Relaxed structures from a DFT study of these cases:
- N on O's site with added H near the interface of amorphous Al2O3 on β-Ga2O3(-201)
- N on O's site near the interface of amorphous Al2O3 on β-Ga2O3(-201)

They can include metastable forms and reference structures, such as a clean host or a free molecule. Learned potentials proposed many of the starting structures, and made any amorphous part.

A periodic cell (Al48Ga60HNO161, charge +2), relaxed in r2SCAN:
271
Lattice="10.5862 0 0 0.3246 10.5813 0 0 0 25.3893" pbc="T T T"
Al 0.466 9.952 0.023
Ga 5.978 8.691 0.119
Ga 3.683 6.672 0.196
Ga 9.89 2.278 0.337
Ga 7.844 0.149 0.428
Ga 1.699 4.255 0.42
O 3.385 4.871 0.829
O 5.45 6.957 0.798
O 0.996 2.696 1.096
O 0.4 5.53 1.08
O 7.599 9.093 1.069
O 4.777 9.955 1.127
O 9.604 0.484 1.194
O 3.9 1.921 1.248
O 6.226 4.017 1.167
O 8.388 6.125 1.176
O 6.666 1.423 1.303
O 2.621 7.697 1.287
O 10.492 8.511 1.33
O 1.864 10.446 1.32
O 8.848 3.377 1.459
Ga 6.471 5.886 1.994
Ga 4.352 3.772 2.075
Ga 3.22 9.286 2.149
Ga 2.097 1.617 2.217
Ga 1.049 7.188 2.225
Ga 8.709 8.039 2.183
Ga 5.098 0.796 2.412
Ga 7.29 2.898 2.482
Ga 9.394 4.953 2.485
Ga 10.857 10.129 2.632
O 4.963 5.314 3.129
O 2.795 3.213 3.177
O 7.15 7.347 3.159
O 3.35 0.401 3.31
O 9.907 6.735 3.258
O 5.537 2.528 3.365
O 7.689 4.614 3.401
O 2.08 6.054 3.44
O 4.287 8.207 3.429
O 1.514 8.854 3.41
O 0.659 1.089 3.502
O 9.271 9.472 3.493
O 10.539 3.959 3.599
O 6.459 10.278 3.585
O 8.323 1.798 3.677
Ga 3.799 6.503 3.926
Ga 6.005 8.527 3.945
Ga 1.687 4.37 4.049
Ga 10.036 2.283 4.125
Ga 7.812 0.127 4.191
Ga 3.232 0.55 5.141
Ga 9.777 6.93 5.113
Ga 5.421 2.672 5.201
Ga 7.606 4.754 5.235
Ga 1.421 8.986 5.236
O 9.295 5.262 5.747
O 4.927 0.996 5.796
O 0.866 7.324 5.759
O 3.102 9.475 5.799
O 7.079 3.092 5.919
O 4.263 3.874 5.93
O 1.532 4.517 5.927
O 6.449 5.971 5.943
O 3.685 6.634 5.862
O 8.623 8.109 5.942
O 5.867 8.672 5.87
O 2.129 1.741 5.983
O 9.924 2.421 5.993
O 10.816 10.2 5.962
O 7.634 0.349 6.089
Ga 6.246 10.304 6.779
Ga 4.873 5.424 6.912
Ga 1.936 6.266 6.936
Ga 7.104 7.463 6.945
Ga 0.557 1.16 6.952
Ga 2.727 3.296 6.962
Ga 10.379 4.204 6.952
Ga 4.101 8.344 6.952
Ga 9.285 9.609 6.985
Ga 8.263 2.113 7.07
O 9.361 0.773 7.981
O 0.974 2.906 7.98
O 8.855 3.675 8.01
O 3.137 5.038 7.98
O 0.426 5.687 8.019
O 5.301 7.177 7.978
O 2.566 7.797 7.981
O 7.474 9.265 7.978
O 4.812 9.982 8.036
O 1.566 0.081 8.201
O 3.853 2.229 8.182
O 5.921 4.447 8.21
O 8.138 6.479 8.227
O 10.308 8.544 8.218
Ga 3.227 0.589 8.731
Ga 7.637 4.805 8.791
Ga 9.849 6.859 8.803
Ga 1.417 8.979 8.788
O 7.016 1.943 8.885
Ga 5.37 2.886 8.933
H 5.649 10.49 9.588
Ga 9.2 0.83 9.843
Ga 0.74 3.037 9.827
Ga 2.919 5.154 9.843
Ga 5.126 7.23 9.849
Ga 7.464 9.184 9.83
N 7.752 1.983 10.254
O 0.283 1.336 10.382
O 2.447 3.458 10.377
O 4.617 5.566 10.438
O 6.835 7.606 10.428
O 9.08 9.721 10.405
O 6.11 10.402 10.45
O 3.13 0.633 10.604
O 10.169 4.238 10.592
O 1.776 6.337 10.648
O 3.965 8.42 10.621
O 1.254 9.09 10.639
O 5.171 2.816 10.749
O 7.423 4.899 10.653
O 9.654 6.979 10.662
Ga 1.304 0.258 11.622
Ga 8.604 3.704 11.597
Ga 6.418 1.594 11.695
Ga 3.447 2.423 11.682
Ga 0.222 5.75 11.679
Ga 7.853 6.604 11.741
Ga 2.416 7.841 11.669
Ga 10.078 8.69 11.707
Ga 4.524 9.94 11.705
Ga 5.604 4.551 11.77
O 1.918 1.789 12.616
O 10.665 10.269 12.622
O 7.477 0.395 12.713
O 4.718 1.113 12.679
O 9.616 2.513 12.678
O 6.907 3.276 12.709
O 4.055 3.941 12.719
O 6.278 6.052 12.724
O 8.487 8.157 12.662
O 2.83 9.6 12.678
O 1.239 4.643 12.825
O 9.079 5.397 12.754
O 0.665 7.52 12.797
O 5.661 8.88 12.791
O 3.422 6.82 12.944
Ga 9.153 0.86 13.341
Ga 0.712 2.971 13.345
Ga 7.328 9.33 13.429
Ga 2.883 5.14 13.487
Ga 5.109 7.261 13.49
Al 4.634 1.188 14.521
Al 6.869 3.368 14.544
Al 2.749 9.718 14.462
Al 9.112 5.496 14.596
Al 0.536 7.635 14.63
O 6.273 1.735 14.937
O 4.42 10.126 14.906
O 8.536 3.863 15.021
O 1.25 0.24 15.128
O 10.749 5.962 15.104
O 9.029 0.959 15.156
O 0.659 2.881 15.162
O 5.644 4.517 15.197
O 2.139 8.222 15.176
O 7.226 9.492 15.248
O 3.485 2.298 15.331
O 2.836 5.044 15.283
O 7.977 6.672 15.3
O 5.3 7.368 15.319
O 9.946 8.75 15.395
Al 6.404 6.06 15.923
Al 1.803 1.712 15.991
Al 7.259 0.683 16.121
Al 4.028 3.88 16.104
Al 9.606 2.742 16.202
Al 5.524 9.053 16.179
Al 10.457 10.352 16.173
Al 8.426 8.287 16.437
Al 1.335 5.164 16.47
O 5.591 0.152 17.022
O 7.92 2.29 16.997
Al 2.308 8.315 16.999
O 0.063 1.381 17.102
O 10.461 4.165 17.17
O 8.681 10.216 17.235
O 1.461 6.785 17.343
O 6.719 8.091 17.339
O 3.919 9.062 17.255
O 2.622 4.165 17.437
O 6.906 5.243 17.391
O 1.001 9.471 17.445
O 2.562 1.044 17.53
O 5.067 3.501 17.651
O 9.276 7.182 17.699
Al 4.055 0.159 17.916
Al 6.949 3.395 18.081
Al 1.035 0.442 18.285
Al 8.188 5.924 18.369
Al 3.794 4.108 18.726
Al 0.291 7.406 18.696
Al 7.771 0.507 18.845
Al 10.2 4.085 18.912
O 8.446 4.23 18.968
O 6.612 1.894 19.148
Al 6.604 8.251 19.122
O 10.676 5.731 19.551
O 2.09 7.901 19.603
O 4.353 0.437 19.66
O 4.162 5.555 19.657
O 7.462 6.786 19.726
O 4.904 8.331 19.714
O 7.525 9.61 19.722
O 0.453 2.853 19.847
O 9.13 0.672 19.895
O 10.282 8.573 19.924
O 1.151 0.162 19.951
O 3.479 2.926 19.999
Al 3.589 7.166 20.117
Al 5.205 2.055 20.275
Al 1.929 3.053 20.813
Al 1.22 9.095 20.842
Al 4.398 9.706 20.794
Al 10.518 1.262 20.906
Al 9.046 9.585 20.878
O 5.811 3.71 20.958
Al 5.024 5.29 21.333
Al 0.317 5.808 21.3
Al 7.976 6.482 21.402
O 1.655 4.647 21.66
O 9.235 5.227 21.846
O 4.072 6.849 21.804
O 2.899 9.416 21.765
O 8.638 8.018 21.929
O 10.59 10.227 21.928
O 5.394 1.466 21.976
O 1.56 1.811 21.952
O 0.9 7.312 21.996
O 6.397 6.231 22.084
O 5.522 9.31 22.094
O 9.487 2.2 22.244
O 8.135 10.529 22.337
Al 6.148 0.058 22.751
Al 5.604 3.129 22.753
O 4.287 4.397 22.76
Al 5.473 7.631 22.826
Al 8.889 3.729 22.899
Al 9.256 0.638 23.215
Al 2.645 4.757 23.155
O 7.189 3.701 23.487
Al 3.096 9.403 23.552
Al 1.736 1.716 23.673
Al 0.972 7.366 23.728
Al 8.62 8.295 23.673
O 6.913 7.963 24
O 3.049 0.524 24.108
O 2.061 3.404 24.146
O 2.179 6.118 24.221
O 9.86 7.043 24.25
O 4.257 8.146 24.197
O 1.52 8.947 24.27
O 0.235 1.03 24.368
O 5.27 2.419 24.412
O 9.743 4.129 24.431
O 9.406 9.73 24.424
O 6.192 10.497 24.515
O 8.254 1.681 24.701
Al 4.483 0.976 25.139
Al 6.82 2.886 25.13
Al 9.582 5.656 25.299

A periodic cell (Al48Ga60HNO161, charge +1, net moment 1 μB), relaxed in r2SCAN:
271
Lattice="10.5862 0 0 0.3246 10.5813 0 0 0 25.3893" pbc="T T T"
Al 0.459 9.931 0.028
Ga 5.969 8.677 0.123
Ga 3.679 6.654 0.213
Ga 9.878 2.252 0.344
Ga 7.828 0.14 0.419
Ga 1.689 4.233 0.439
O 3.377 4.854 0.821
O 5.447 6.939 0.787
O 7.601 9.074 1.039
O 0.983 2.671 1.087
O 0.396 5.513 1.072
O 4.762 9.949 1.102
O 9.59 0.467 1.179
O 3.88 1.909 1.235
O 6.206 4.015 1.154
O 8.387 6.131 1.159
O 6.65 1.429 1.262
O 2.61 7.687 1.281
O 10.486 8.488 1.308
O 1.848 10.427 1.313
O 8.816 3.382 1.409
Ga 6.459 5.879 2.014
Ga 4.341 3.758 2.08
Ga 2.078 1.599 2.227
Ga 1.039 7.181 2.236
Ga 8.691 8.021 2.181
Ga 3.213 9.272 2.158
Ga 5.069 0.789 2.411
Ga 7.27 2.894 2.473
Ga 9.385 4.943 2.47
Ga 10.843 10.11 2.627
O 4.942 5.303 3.128
O 2.766 3.205 3.165
O 7.123 7.354 3.157
O 3.319 0.383 3.296
O 5.506 2.523 3.329
O 9.895 6.712 3.256
O 7.667 4.635 3.351
O 2.07 6.03 3.428
O 4.285 8.189 3.417
O 1.491 8.827 3.401
O 0.63 1.075 3.49
O 9.26 9.444 3.455
O 6.451 10.257 3.512
O 8.322 1.768 3.603
O 10.519 3.933 3.575
Ga 3.784 6.493 3.941
Ga 5.988 8.532 4.002
Ga 7.793 0.1 4.146
Ga 10.008 2.265 4.14
Ga 1.661 4.355 4.064
Ga 3.198 0.524 5.146
Ga 9.754 6.882 5.122
Ga 5.376 2.655 5.181
Ga 7.557 4.775 5.192
Ga 1.387 8.95 5.235
O 4.893 0.971 5.729
O 9.256 5.213 5.739
O 0.845 7.281 5.746
O 7.067 3.095 5.758
O 3.064 9.442 5.759
O 4.217 3.846 5.929
O 1.488 4.489 5.934
O 6.409 5.969 5.937
O 3.663 6.611 5.856
O 8.608 8.063 5.934
O 5.861 8.718 5.891
O 7.686 0.27 5.991
O 2.064 1.717 5.961
O 9.868 2.398 5.994
O 10.8 10.165 5.966
Ga 4.843 5.393 6.915
Ga 1.898 6.233 6.946
Ga 7.05 7.505 6.935
Ga 4.103 8.355 6.928
Ga 0.51 1.131 6.962
Ga 8.108 2.031 6.994
Ga 2.677 3.257 6.96
Ga 10.289 4.144 6.98
Ga 9.24 9.588 6.961
Ga 6.26 10.491 6.967
O 9.336 0.768 7.974
O 6.562 1.455 8.026
O 0.913 2.899 7.992
O 8.725 3.568 8.036
O 3.102 5.025 7.977
O 0.35 5.654 8.013
O 5.28 7.131 7.963
O 2.537 7.774 7.957
O 7.466 9.244 7.979
O 4.724 9.892 7.981
O 1.534 0.075 8.23
O 3.712 2.198 8.206
O 5.87 4.337 8.193
O 8.085 6.453 8.198
O 10.275 8.531 8.211
Ga 3.243 0.506 8.746
Ga 7.554 4.796 8.741
Ga 5.391 2.66 8.764
Ga 9.782 6.857 8.776
Ga 1.391 8.958 8.755
Ga 9.24 0.872 9.81
Ga 0.8 3.042 9.84
Ga 2.979 5.163 9.838
Ga 5.169 7.265 9.822
Ga 7.351 9.381 9.835
O 0.312 1.372 10.449
O 2.491 3.483 10.406
O 4.664 5.604 10.431
O 6.856 7.706 10.411
O 9.054 9.788 10.406
O 3.129 0.646 10.616
O 5.291 2.797 10.636
O 7.447 4.933 10.62
O 4.003 8.446 10.606
O 1.26 9.091 10.623
O 6.178 10.567 10.607
N 8.085 2.083 10.683
O 10.251 4.234 10.664
O 1.83 6.345 10.663
O 9.666 6.987 10.65
Ga 1.383 0.265 11.597
Ga 6.453 1.526 11.635
Ga 3.544 2.424 11.634
Ga 8.634 3.738 11.559
Ga 2.465 7.876 11.649
Ga 10.092 8.726 11.644
Ga 4.644 9.978 11.608
Ga 5.684 4.553 11.7
Ga 0.273 5.78 11.679
Ga 7.878 6.666 11.682
O 1.995 1.805 12.629
O 10.728 10.291 12.615
O 4.738 1.19 12.701
O 6.919 3.349 12.742
O 4.124 3.965 12.668
O 9.109 5.418 12.745
O 6.326 6.089 12.689
O 8.534 8.183 12.667
O 2.879 9.617 12.661
O 7.531 0.458 12.843
O 0.681 7.541 12.781
O 5.682 8.927 12.831
O 1.303 4.696 12.87
O 3.464 6.866 12.949
O 9.662 2.654 13.013
Ga 9.23 0.815 13.389
Ga 0.933 3.013 13.43
Ga 7.363 9.354 13.417
Ga 2.982 5.177 13.462
Ga 5.165 7.286 13.462
H 9.203 3.148 13.82
Al 2.787 9.744 14.434
Al 4.657 1.221 14.507
Al 6.827 3.407 14.528
Al 9.13 5.55 14.566
Al 0.563 7.658 14.601
O 8.594 3.84 14.94
O 4.444 10.166 14.93
O 6.283 1.775 14.988
O 1.294 0.266 15.143
O 10.761 5.988 15.106
O 9.096 0.991 15.2
O 0.745 2.925 15.24
O 5.656 4.566 15.223
O 2.16 8.25 15.16
O 3.519 2.323 15.349
O 2.872 5.059 15.269
O 7.998 6.685 15.306
O 5.322 7.395 15.307
O 7.264 9.505 15.257
O 9.98 8.772 15.398
Al 1.87 1.717 16.03
Al 6.42 6.114 15.953
Al 7.284 0.699 16.131
Al 4.053 3.91 16.111
Al 5.551 9.07 16.159
Al 10.5 10.358 16.198
Al 9.664 2.724 16.278
Al 8.454 8.307 16.436
Al 1.354 5.167 16.452
O 7.964 2.324 17.008
Al 2.339 8.317 16.972
O 5.635 0.141 17.05
O 0.107 1.382 17.145
O 10.459 4.184 17.192
O 8.708 10.23 17.246
O 1.495 6.789 17.337
O 6.737 8.07 17.33
O 3.948 9.058 17.253
O 2.637 4.168 17.431
O 6.96 5.244 17.382
O 1.039 9.472 17.454
O 2.606 1.04 17.558
O 5.091 3.526 17.664
O 9.308 7.199 17.7
Al 4.094 0.142 17.926
Al 6.973 3.411 18.096
Al 1.08 0.432 18.309
Al 8.227 5.935 18.374
Al 3.801 4.107 18.731
Al 0.329 7.417 18.7
Al 7.784 0.502 18.857
Al 10.216 4.096 18.938
O 8.463 4.242 18.997
O 6.63 1.897 19.144
Al 6.615 8.247 19.118
O 10.696 5.741 19.557
O 2.096 7.896 19.613
O 4.375 0.432 19.669
O 4.167 5.555 19.657
O 7.478 6.789 19.722
O 4.912 8.329 19.708
O 7.537 9.604 19.717
O 9.146 0.672 19.898
O 0.47 2.856 19.854
O 10.296 8.576 19.927
O 1.171 0.158 19.971
O 3.484 2.922 19.998
Al 3.598 7.166 20.12
Al 5.22 2.055 20.276
Al 1.94 3.054 20.827
Al 4.412 9.702 20.802
Al 10.528 1.259 20.919
Al 1.228 9.087 20.864
Al 9.057 9.582 20.887
O 5.816 3.708 20.953
Al 5.028 5.286 21.336
Al 0.325 5.813 21.311
Al 7.984 6.481 21.401
O 1.663 4.649 21.668
O 9.242 5.225 21.836
O 4.084 6.847 21.802
O 2.914 9.409 21.77
O 8.644 8.016 21.932
O 10.599 10.223 21.931
O 5.404 1.462 21.97
O 1.568 1.811 21.961
O 0.907 7.319 21.999
O 6.404 6.225 22.076
O 5.546 9.302 22.084
O 9.494 2.197 22.237
O 8.143 10.536 22.319
Al 6.159 0.055 22.75
Al 5.609 3.122 22.759
O 4.287 4.389 22.754
Al 5.481 7.628 22.831
Al 8.891 3.723 22.899
Al 9.255 0.637 23.223
Al 2.65 4.748 23.171
O 7.192 3.693 23.486
Al 3.101 9.399 23.563
Al 1.736 1.709 23.685
Al 0.979 7.361 23.736
Al 8.623 8.277 23.683
O 6.915 7.949 23.996
O 3.054 0.52 24.102
O 2.061 3.397 24.153
O 2.192 6.121 24.214
O 9.866 7.028 24.239
O 4.265 8.145 24.19
O 1.523 8.943 24.264
O 0.234 1.018 24.362
O 5.27 2.407 24.405
O 9.754 4.133 24.41
O 9.408 9.717 24.408
O 6.198 10.487 24.504
O 8.257 1.663 24.677
Al 4.488 0.963 25.144
Al 6.818 2.874 25.143
Al 9.581 5.646 25.296

A periodic cell (Al48Ga60HNO161, charge +1, net moment 1 μB), relaxed in r2SCAN:
271
Lattice="10.5862 0 0 0.3246 10.5813 0 0 0 25.3893" pbc="T T T"
Al 0.462 9.93 0.029
Ga 5.97 8.677 0.125
Ga 3.68 6.654 0.213
Ga 9.88 2.252 0.347
Ga 7.83 0.139 0.421
Ga 1.691 4.232 0.44
O 3.379 4.853 0.821
O 5.448 6.939 0.787
O 7.603 9.073 1.04
O 0.985 2.67 1.088
O 0.398 5.512 1.074
O 4.763 9.948 1.102
O 9.591 0.466 1.181
O 3.881 1.908 1.234
O 6.207 4.014 1.155
O 8.388 6.131 1.162
O 6.652 1.428 1.263
O 2.612 7.687 1.281
O 10.488 8.488 1.311
O 1.849 10.426 1.313
O 8.817 3.381 1.411
Ga 6.459 5.879 2.016
Ga 4.342 3.757 2.079
Ga 2.079 1.597 2.226
Ga 1.04 7.18 2.236
Ga 8.692 8.02 2.184
Ga 3.214 9.271 2.159
Ga 5.071 0.787 2.41
Ga 7.272 2.894 2.474
Ga 9.384 4.942 2.473
Ga 10.843 10.108 2.628
O 4.943 5.302 3.128
O 2.769 3.204 3.165
O 7.124 7.354 3.158
O 3.32 0.382 3.295
O 5.506 2.521 3.328
O 9.896 6.711 3.259
O 7.668 4.634 3.354
O 2.071 6.03 3.428
O 4.287 8.188 3.418
O 1.494 8.827 3.401
O 0.63 1.073 3.488
O 9.26 9.442 3.458
O 6.452 10.255 3.514
O 8.322 1.766 3.603
O 10.52 3.93 3.575
Ga 3.786 6.493 3.941
Ga 5.989 8.531 4.007
Ga 7.793 0.099 4.147
Ga 10.01 2.263 4.139
Ga 1.662 4.354 4.06
Ga 3.198 0.526 5.146
Ga 9.757 6.88 5.124
Ga 5.376 2.654 5.178
Ga 7.557 4.774 5.196
Ga 1.391 8.951 5.235
O 4.893 0.971 5.729
O 9.257 5.212 5.739
O 0.847 7.284 5.748
O 7.066 3.092 5.759
O 3.069 9.441 5.756
O 2.059 1.72 5.95
O 4.223 3.845 5.934
O 1.49 4.492 5.929
O 6.41 5.974 5.932
O 3.666 6.612 5.856
O 8.612 8.057 5.943
O 5.866 8.718 5.896
O 7.684 0.266 5.994
O 9.865 2.395 5.993
O 10.8 10.164 5.965
Ga 4.848 5.397 6.915
Ga 1.903 6.233 6.944
Ga 7.055 7.496 6.943
Ga 4.106 8.357 6.93
Ga 0.51 1.133 6.961
Ga 8.108 2.029 6.995
Ga 2.669 3.26 6.952
Ga 10.287 4.142 6.98
Ga 9.242 9.586 6.962
Ga 6.26 10.487 6.966
O 9.332 0.762 7.974
O 6.556 1.456 8.028
O 0.91 2.901 7.985
O 8.726 3.562 8.035
O 3.108 5.027 7.976
O 0.355 5.656 8.006
O 5.284 7.134 7.966
O 2.539 7.774 7.957
O 7.47 9.239 7.985
O 4.728 9.894 7.986
O 1.542 0.066 8.21
O 3.7 2.197 8.192
O 5.886 4.351 8.192
O 8.086 6.441 8.211
O 10.268 8.537 8.229
Ga 3.24 0.507 8.745
Ga 5.376 2.679 8.721
Ga 7.571 4.781 8.781
Ga 9.786 6.851 8.775
Ga 1.393 8.957 8.753
Ga 9.246 0.875 9.81
Ga 0.78 3.053 9.838
Ga 2.978 5.164 9.837
Ga 5.173 7.259 9.825
Ga 7.365 9.356 9.836
O 0.339 1.351 10.397
O 2.478 3.485 10.396
O 4.665 5.601 10.434
O 6.86 7.691 10.423
O 9.037 9.812 10.454
O 3.139 0.646 10.614
O 5.262 2.808 10.599
O 10.228 4.256 10.632
O 9.668 6.994 10.649
O 4.012 8.441 10.617
O 1.267 9.094 10.62
O 6.195 10.54 10.627
N 8.077 2.081 10.673
O 7.456 4.909 10.656
O 1.83 6.351 10.652
Ga 6.408 1.562 11.515
Ga 1.381 0.28 11.6
Ga 3.513 2.433 11.634
Ga 2.463 7.873 11.65
Ga 10.112 8.716 11.635
Ga 4.64 9.972 11.618
Ga 8.671 3.695 11.657
Ga 5.69 4.556 11.708
Ga 0.271 5.773 11.669
Ga 7.888 6.632 11.683
O 1.996 1.811 12.64
O 10.723 10.27 12.614
O 4.756 1.189 12.686
O 6.906 3.327 12.744
O 4.122 3.962 12.659
O 6.326 6.085 12.709
O 8.546 8.178 12.655
O 2.882 9.619 12.659
O 9.719 2.576 12.832
O 9.112 5.425 12.757
O 0.687 7.544 12.78
O 5.686 8.916 12.848
O 1.297 4.695 12.851
O 7.484 0.502 12.981
O 3.453 6.855 12.951
Ga 9.34 0.894 13.396
Ga 0.835 3.018 13.383
Ga 2.964 5.158 13.457
Ga 5.145 7.271 13.472
Ga 7.37 9.249 13.465
H 7.023 1.013 13.744
Al 2.773 9.748 14.431
Al 4.624 1.225 14.49
Al 6.888 3.432 14.533
Al 9.135 5.524 14.583
Al 0.557 7.661 14.601
O 6.338 1.713 14.883
O 4.434 10.17 14.921
O 1.278 0.274 15.129
O 8.551 3.902 15.051
O 10.767 5.994 15.109
O 9.076 0.982 15.197
O 0.73 2.933 15.211
O 5.66 4.539 15.226
O 2.154 8.258 15.164
O 2.875 5.064 15.265
O 8.002 6.703 15.307
O 5.327 7.389 15.317
O 7.26 9.507 15.273
O 3.529 2.329 15.353
O 9.973 8.774 15.407
Al 6.429 6.093 15.94
Al 1.841 1.734 16.013
Al 4.049 3.919 16.113
Al 7.286 0.692 16.183
Al 9.633 2.77 16.21
Al 5.542 9.069 16.174
Al 10.492 10.368 16.201
Al 1.353 5.178 16.447
Al 8.457 8.293 16.451
O 5.62 0.174 17.028
O 7.923 2.31 16.994
Al 2.33 8.333 16.977
O 0.091 1.402 17.126
O 10.474 4.192 17.183
O 1.493 6.801 17.34
O 6.737 8.101 17.345
O 3.944 9.076 17.252
O 8.706 10.23 17.269
O 2.645 4.185 17.43
O 6.93 5.262 17.402
O 2.591 1.062 17.546
O 1.036 9.493 17.452
O 5.088 3.514 17.667
O 9.305 7.191 17.71
Al 4.079 0.167 17.918
Al 6.965 3.41 18.094
Al 1.064 0.461 18.303
Al 8.22 5.93 18.379
Al 3.804 4.11 18.732
Al 0.328 7.408 18.708
Al 7.788 0.504 18.882
Al 10.222 4.09 18.922
O 8.466 4.232 18.977
Al 6.617 8.25 19.131
O 6.633 1.896 19.155
O 10.697 5.734 19.559
O 2.097 7.897 19.614
O 4.373 0.436 19.661
O 4.17 5.556 19.661
O 7.482 6.789 19.731
O 4.912 8.33 19.71
O 7.538 9.606 19.736
O 0.474 2.854 19.849
O 9.153 0.673 19.909
O 10.297 8.575 19.928
O 1.172 0.163 19.964
O 3.486 2.924 19.999
Al 3.599 7.167 20.123
Al 5.218 2.058 20.278
Al 1.942 3.055 20.826
Al 4.412 9.706 20.798
Al 10.536 1.26 20.925
Al 1.232 9.093 20.857
Al 9.063 9.579 20.898
O 5.817 3.709 20.956
Al 5.029 5.288 21.339
Al 0.325 5.807 21.312
Al 7.986 6.481 21.409
O 1.665 4.646 21.669
O 9.241 5.223 21.838
O 4.084 6.848 21.805
O 2.915 9.412 21.768
O 8.648 8.016 21.939
O 10.606 10.222 21.934
O 5.404 1.462 21.971
O 1.571 1.811 21.961
O 0.908 7.313 21.999
O 6.404 6.227 22.081
O 5.545 9.304 22.083
O 9.499 2.197 22.241
O 8.146 10.538 22.323
Al 6.161 0.055 22.75
Al 5.61 3.122 22.761
O 4.289 4.389 22.757
Al 5.48 7.631 22.832
Al 8.893 3.722 22.902
Al 9.259 0.637 23.227
Al 2.651 4.747 23.172
O 7.193 3.692 23.488
Al 3.101 9.399 23.561
Al 1.738 1.708 23.686
Al 0.98 7.359 23.735
Al 8.625 8.276 23.69
O 6.915 7.95 23.997
O 3.055 0.519 24.102
O 2.063 3.396 24.154
O 2.193 6.12 24.215
O 9.867 7.028 24.243
O 4.265 8.146 24.19
O 1.524 8.941 24.264
O 0.237 1.017 24.364
O 5.272 2.407 24.405
O 9.756 4.133 24.413
O 9.411 9.717 24.411
O 6.199 10.487 24.504
O 8.259 1.663 24.679
Al 4.489 0.963 25.144
Al 6.819 2.872 25.145
Al 9.583 5.646 25.299
